An O atom (neighbours Ga at 1.93 Å (which has 5 O), Zn at 2.15 Å (4 O), In at 2.23 Å (6 O), In at 2.23 Å (4 O); 2.47 Å from the defect) at an O vacancy (charge +2; the missing O was bonded to 1 In, 1 Ga and 1 Zn; nearest metals Ga at 2.1 Å, Zn at 2.1 Å, In at 2.5 Å, Ga at 3.0 Å and Zn at 3.4 Å) in amorphous InGaZnO₄ was studied in LAK with a full core hole on r²SCAN geometries (remark: such values missed their lab check; a learned potential made the glass), where its chemical shift of the O K absorption edge onset vs. the same atom with the defect absent equals 0.03 eV and its shift in the center of gravity of the O K-edge absorption relative to the same atom without the defect equals -0.01 eV.